Computed values

According to PET-OMat-S (machine-learned potential), the (11-20) surface of SrAlSnH (P3m1) (8.9 Å film) has an E$_{surf}$ of 0.7 J/m^2.
According to r2SCAN, the (001) face of tetragonal CsO$_{2}$ (thickness t = 7.1 Å) (remark: doubtful: it includes the strain energy of another functional's geometry) has an E$_{surf}$ of 0.1 J/m^2.
According to PBEsol, the (111) surface of Au (Fm-3m) (14.2 Å film) has an E$_{surf}$ of 1.0 J/m^2. Experiment gives Au (Fm-3m) a mean surface energy of 1.35 J/m².
According to LDA, the (001) face of tetragonal γ-LiAlO$_{2}$ (thickness t = 11.0 Å) (remark: doubtful: it includes the strain energy of another functional's geometry) has an E$_{surf}$ of 1.8 J/m^2.